First-principles data

In2AlP2As [P-3m1]
functional: PBEsol+D3
mean density of states in a window of roughly ±0.2 eV centred on EF: 0.448 states/eV per atom

In2GaTeSe2 [P3m1], -1.6% uniaxial strain parallel to [11-20]
functional: HSE06+D3(BJ)
calculated direct band gap: 0.750 eV